First-principles data

In-site Fe near the a-HfO$_2$/a-In$_2$O$_3$ interface, 3.0 Å from interface 1 on the amorphous In$_2$O$_3$ side by r²SCAN (remark: one site in one model; shallow levels aren't counted; includes a wider rearrangement of the stack) → stable charge with the Fermi level at the VBM of amorphous In2O3 3 e, stable charge with the Fermi level at the CBM of amorphous In2O3 1 e